r²SCAN+rVV10 predicts that the (101) surface of Ag$_2$TeI$_4$ (space group I4/m) has a surface energy σ of 0.2 J m-2.
r²SCAN predicts that the (10$\bar{1}$2) surface of palladium metaarsenate (PdAs$_2$O$_6$) (space group P$\bar{3}$1m) has a surface energy σ of 1.0 J m-2.
r²SCAN predicts that the (10$\bar{1}$0) surface of ZrMn$_6$Sn$_6$ (space group P6/mmm) has a surface energy σ of 1.0 J m-2.
r²SCAN+rVV10 predicts that the (110) surface of SrSn$_3$Se$_4$ (space group Pm$\bar{3}$m) has a surface energy σ of 0.5 J m-2.
r²SCAN predicts that the (10-11) surface of PrGeO (space group R-3m) (remark: may be polar) has a surface energy σ of 1.0 J m-2.
r²SCAN predicts that the (110) surface of AuCu3-type ScGa$_3$ has a surface energy σ of 1.1 J m-2.
r²SCAN predicts that the (100) surface of ErIrGe (space group Pnma) has a surface energy σ of 1.6 J m-2.
r²SCAN gives the (102) surface of YZnAsO (space group P4/nmm) a surface energy σ of 0.7 J m-2.
r²SCAN gives the (11$\bar{2}$0) surface of Fe$_3$Ni (space group P6$_3$/mmc) a surface energy σ of 2.2 J m-2.
r²SCAN+rVV10 predicts that the (103) surface of CaCd$_2$ZnSe$_4$ (space group I$\bar{4}$) has a surface energy σ of 0.6 J m-2.
r²SCAN gives the (10$\bar{1}$3) surface of TmScIn (space group P6$_3$/mmc) a surface energy σ of 1.3 J m-2.
r²SCAN+rVV10 predicts that the (10$\bar{1}$2) surface of RbIn$_2$As$_2$ (space group P6$_3$/mmc) has a surface energy σ of 0.5 J m-2.